First-principles data

| formula | space group | functional | remark | result |
|---|---|---|---|---|
| La2Na3PrTe6 | C2/m | HSE06 | 4f levels left out | theoretical least direct gap 2.34 eV; theoretical band gap with spin-orbit coupling 1.70 eV; theoretical least direct gap with spin-orbit coupling 2.22 eV |
| InSbO3 | R3m | HSE06 | - | theoretical least direct gap 4.94 eV; theoretical band gap with spin-orbit coupling 4.18 eV; theoretical least direct gap with spin-orbit coupling 4.93 eV |
| CePuRb2S4 | P2/m | HSE06 | - | theoretical least direct gap 2.29 eV |
| As4Mg5Rb2 | Cmcm | HSE06 | - | theoretical least direct gap 2.12 eV; theoretical band gap with spin-orbit coupling 2.05 eV |
| B15CaK7O30Y2 | R32 | r2SCAN | - | theoretical least direct gap 5.04 eV |
| O6RhSr2Zr | C2/m | HSE06 | - | theoretical least direct gap 1.47 eV |
| Cs2MnCl2F2 | I4/mmm | r2SCAN+U+rVV10 | - | theoretical least direct gap 4.98 eV |
| INaNiO6 | P312 | GW (G₀W₀@r2SCAN) | - | theoretical least direct gap 3.11 eV; quasiparticle weight at valence top 0.68; quasiparticle weight at conduction bottom 0.69; theoretical band gap with spin-orbit coupling 2.99 eV; theoretical least direct gap with spin-orbit coupling 3.08 eV |